Calculated properties

| Crystal | Space group | Functional | Remark | Formation energy per atom [eV atom⁻¹] |
|---|---|---|---|---|
| PdAu6In2 | C2/m | PET-OMat-S (machine-learned potential) | - | -0.19 |
| SrLaIn | P63/mmc, No. 194 | HSE06 | doubtful: it includes the strain energy of another functional's geometry | -0.47 |
| Nb3Te | Pm-3n, No. 223 | LDA | - | -0.26 |
| Zr6RuTe2 | P-62m, No. 189 | PET-OMat-S (machine-learned potential) | - | -0.57 |